r2SCAN+rVV10 predicts that free-standing graphene with a 16-atom hole (four rings, fused as in pyrene) whose 10 rim atoms each carry one F (in a periodic sheet of 122 atoms) has a radius of the widest straight channel through the sheet (to the nuclei) of 2.82 Å, an out-of-plane buckling of 1.07 Å and a largest displacement of an atom as the defect relaxes of 1.67 Å.
PBEsol ΔSCF on r2SCAN+rVV10 geometries gives an O atom (in CHO2; bonded to C, and to In of the surface; one of 2 alike) of the adsorbed product of the step OH* + HCOOH → O2CH* + H2O on surface-hydroxylated bixbyite-structured In2O3(111) bearing 3.4 bridge-bonded OH per nm² (adsorbed at an areal density of 0.56/nm²) (remark: the product may have lower forms) a BE(O 1s) relative to E_vac of the surface prior to adsorption (single-line experimental calibration) of 536.43 eV and an O 1s CLS relative to the substrate component of 2.37 eV.
harmonic transition-state theory on optB88-vdW//rev-vdW-DF2 predicts that Si3H8* + Cl* → SiH3SiH2SiH2* + HCl* over Si/Ti-terminated C54-TiSi2(131), axes labelled so that a < b < c (remark: the same calculation in rev-vdW-DF2 missed its lab check on barriers; close to its periodic image, so may depend on the cell's size; a reactant or product has no intact minimum) has a log₁₀(k1/s⁻¹), forward step, per site with θ = 1 for each adsorbed reactant, T = 200 °C of -10.1, a log₁₀(k1/s⁻¹), forward step, per site with θ = 1 for each adsorbed reactant, T = 300 °C of -6.1 and a log₁₀(k1/s⁻¹), forward step, per site with θ = 1 for each adsorbed reactant, T = 400 °C of -3.2.
ωB97X-D3(BJ) predicts that the initial complex formed between Al(C2H5)2(CH3O) and CH3OH in the gas phase before protolytic cleavage to Al(C2H5)(CH3O)2 and C2H6 (singlet state) has a separation of the hydrogen and carbon atoms between which the reaction forms a bond of 3.57 Å and a H-C MBO (bond formed on reaction) of 0.00.
ωB97X-D3(BJ) predicts that gaseous Ta(CH3)5 has an electric dipole moment of 1.46 D.
r2SCAN+rVV10 predicts that the etch step NF3(g) → F (on 2 Zn) + NF2 (on 1 O) (NF3 breaking its N-F bond) on pristine amorphous InGaZnO4 (cell area 1.16 nm²) (remark: one patch of a glass that a learned potential made; charges from the smooth valence density) has a transition-state Bader charge q of the reacting zinc atom of 1.31 e, a transition-state Bader charge q of the reacting oxygen atom of -1.12 e, a transition-state Bader charge q of the reacting nitrogen atom of 0.86 e and a transition-state Bader charge q of the reacting fluorine atom of -0.45 e.
LDA gives GaN:Mg,Ge (16.7 and 16.7 cat%, respectively), layered hexagonal structure with the layers fixed flat (cell and ions relaxed to zero stress, single Ga32Mg8Ge8N48 SQS cell) (remark: not checked against measurements) an energy referenced to the wurtzite polymorph of 394.6 meV per formula unit.
r2SCAN predicts that an O atom (bonded to 2 Ga; to 1 In and 2 Ga without the defect; 1.43 Å from the defect) at an O vacancy (charge +2; the missing O was bonded to 1 In and 2 Ga; nearest metals In at 2.4 Å, Ga at 2.5 Å, Ga at 2.6 Å, Ga at 2.8 Å and Ga at 3.2 Å) in amorphous In-Ga oxide (In:Ga = 1:2) (remark: not checked against measurements; a learned potential made the glass; includes a lasting rearrangement of the glass; without the cell's charged background, about 0.2 eV higher per unit of positive charge; with the core hole its sign may differ) has a ΔEB(O 1s, initial state) with respect to the pristine-film O average of -0.65 eV and an initial-state chemical shift of the O 1s XPS binding energy from the same atom's defect-free value of -0.11 eV.
HSE06 ΔSCF gives an O atom (bonded to 2 Si at 1.64 to 1.67 Å with an angle of 141°; 2.6 Å from the defect's centre; 0.4 Å into the Si from the interface) at a Si vacancy (charge -1; spin moment 1 μB; 2.9 Å into the Si from the interface) in a stack of Si(110)–SiO2 interface (remark: atoms' shifts narrowly missed their lab check; one small model of the interface; the mean of any spin-split line; includes this model's interface dipole) a ΔEB(O 1s) referenced to the average line position inside the a-SiO2 layer without the defect of -1.37 eV.
r2SCAN+rVV10 predicts that a wurtzite Al0.67Sc0.33N(0001) film sandwiched between Ti-terminated TiN(111) electrodes under short-circuit conditions (8 cation planes thick, ordered alloy with zigzag chains of the rarer cation, rock-salt TiN strained to fit the film, abrupt single-domain model, polarized from bottom to top, with one N vacancy in the layer of cation plane 5 from the bottom, one per 55 Å², neutral cell, planes counted from the interface that the polarization points away from) (remark: not checked against measurements; the electrode is strained by up to 5.6%) has a layer-averaged cation Bader charge (cation layer 1) of 2.14 e, a layer-averaged cation Bader charge (cation layer 2) of 2.23 e, a layer-averaged cation Bader charge (cation layer 3) of 2.23 e, a layer-averaged cation Bader charge (cation layer 4) of 2.12 e, a layer-averaged cation Bader charge (cation layer 5) of 2.07 e and a layer-averaged cation Bader charge (cation layer 6) of 2.22 e.
transition-state theory with Eckart tunneling on r2SCAN-D4//ωB97X-D3(BJ) gives the gas-phase ligand exchange HfHF3 + SiH4 → HfH2F2 + SiH3F (remark: not checked against measurements) a common logarithm of the high-pressure limiting rate coefficient in cm³ molecule⁻¹ s⁻¹ at 100 °C of -26.7, a common logarithm of the high-pressure limiting rate coefficient in cm³ molecule⁻¹ s⁻¹ at 200 °C of -23.8, a common logarithm of the high-pressure limiting rate coefficient in cm³ molecule⁻¹ s⁻¹ at 300 °C of -22.0 and a common logarithm of the high-pressure limiting rate coefficient in cm³ molecule⁻¹ s⁻¹ at 400 °C of -20.6.
HISS gives a V_O–Cl pair near the Al2SiO5/GaN(0001) heterointerface (depth 0.8 Å in a-Al2SiO5 from interface 1 with the Ga face (0001) of GaN) (remark: one site in one model; not checked against measurements) an energy released on binding a free Cl atom, with the defect in charge state +1 both before and after of 3.71 eV and a Cl removal energy referenced to the free atom at EF = Ev + Eg of GaN (positive if bound) of 2.94 eV.
rev-vdW-DF2 predicts that the vaporization of 1/2 Yb2(C5H5)4(NH2)2(s) as YbC10H12N(g) (molecular crystal, space group I222) (remark: this method missed its lab check on differences between like compounds) has a zero-point energy contribution to the sublimation enthalpy of -7.1 kJ/mol.
RPBE//rev-vdW-DF2 predicts that SiH2Cl coadsorbed with a pre-existing acetylacetonate adlayer (2.6 acac per nm²) on a Co/Si-terminated CoSi(100) slab (1.56 nm² cell, acac: acetylacetonate) (remark: the same calculation in rev-vdW-DF2 missed its lab check on clean surfaces; the clean surface's cell may differ in width) has a ΔE_ads relative to the clean surface (positive = weaker adsorption) of 0.59 eV.
optB88-vdW on rev-vdW-DF2 geometries predicts that an ordered monolayer of the carboxylic acid C13H10O2 (R-COOH → RCOO* + ½ H2, R = biphenyl-4-yl) on bare Rh(111) surface (packing density 4.02 molecules/nm², 2 per supercell) (remark: not checked against measurements) has an energy change per molecule on reaction of the gas with the uncoated surface (negative if energy is released) of -1.82 eV.
HSE06 on r2SCAN geometries predicts that an In atom (with a share of the trapped electrons; neighbours O at 2.15, 2.23, 2.24, 2.26 and 2.61 Å; nearest metal In at 3.12 Å; 4.34 Å from the defect) at interstitial H (charge -1; as a hydroxyl; nearest metals Ga at 2.5 Å, In at 2.6 Å, Zn at 2.6 Å, Zn at 3.0 Å and In at 3.1 Å) in amorphous oxide with a metal composition of In:Ga:Zn = 3:2:1 (remark: such values missed their lab check, which had only other elements; a learned potential made the glass; it may ionize in a larger cell; metals trap two of the electrons, and in HSE06 such forms are almost never as stable as charge +1; includes a lasting rearrangement of the glass) has a C_Q (e²qQ/h) of ¹¹⁵In of 245 MHz and an EFG asymmetry parameter η of 0.64.
HSE06-D3(BJ)//r2SCAN+rVV10 gives the ligand transfer F* + SiCl4 → Cl* + SiFCl3, which hands Cl to a top Zn atom (originally bonded to 5 F) on (110)-oriented ZnF2 surface (1.65 nm² supercell) (remark: not checked against measurements) an energy of the lowest-energy bound state located relative to the separated reactants of -1.58 eV and a ΔEr from the lowest-energy bound state found to the separated products of 0.85 eV.
rev-vdW-DF2//r2SCAN+rVV10 gives B2H6/chlorinated rutile-TiO2(110) (Cl_t 2.6 nm⁻², Cl_br 2.6 nm⁻²) (molecularly adsorbed at 0.87 per nm²) (remark: not checked against measurements; depends on the slab's thickness; at best metastable, as a reacted form is lower in r2SCAN+rVV10) an Ead (negative values indicate attraction to the surface) of -0.58 eV.
DD-PBE0 on HSE06 geometries predicts that P replacing Si paired with P replacing Si in hafnon (HfSiO4) (charge -1, spin 1/2, about C1 symmetry, nucleus: Si with 4 O at 1.61 to 1.63 Å, 5.48 Å from the atom with the most spin) (remark: this charge is never the stable one) has a local spin population from Voronoi analysis of 0.001 electrons.
HSE06 ΔSCF on r2SCAN geometries gives Cd replacing Ga paired with Sn replacing Ga in GaN (charge 0, atom: Sn with 4 N at 2.01 to 2.05 Å, part of the defect) (remark: such values missed their lab check, which had only other elements) a Sn 3d BE shift referenced to the tin-on-gallium defect with charge +1 of -0.50 eV.
HSE06 on r2SCAN geometries predicts that an O atom (bonded to 2 In, 1 Ga and 1 Zn at 1.85 to 2.56 Å) in amorphous oxide with a metal composition of In:Ga:Zn = 2:1:2 (melt-quench model no. 7, without defects) (remark: such values missed their lab check; a learned potential made the glass) has a ¹⁷O C_Q of 3.58 MHz.
rev-vdW-DF2 gives the band of the rock of CH3 bonded to C (mixed with the wag of CH2 bonded to C and Ir; the 2nd highest in wavenumber of 3 such; 2 modes per cell) at the reacting site after the step ZnEt* → Zn* + Et* (earlier: ZnEt2 dissociates at its bond to Et) on clean Ir(111) surface (1.0 nm² surface cell) (remark: not checked against measurements; the product may have lower forms) an IR intensity per cell with the field normal to the surface of 2.3 km/mol.
r2SCAN on r2SCAN+rVV10 geometries gives an N atom (bonded to 2 C and Si, and to Al of the surface) of intact adsorbed SiMe2(NMe2)2 on clean Al(111) surface (adsorbed at an areal density of 0.91/nm²) (remark: the hole is probably overscreened in this small cell) a Bader atomic charge q(N) in the core-hole final state, hole charge counted of -1.36 e and a ΔN_Bader of the adsorbate (core-hole state minus ground state, overestimates charge transfer) of 0.33.
r2SCAN predicts that Ru replacing Si in Ni2Si (Pnma) has a QTAIM atomic charge q(Ru) of -0.05 e, a local magnetic moment on Ru of 1.39 μB, a V_rel of 5.1 Å^3, a d_min(Ru-Ni) of 2.42 Å and a d_min(Ru-Si) of 2.85 Å.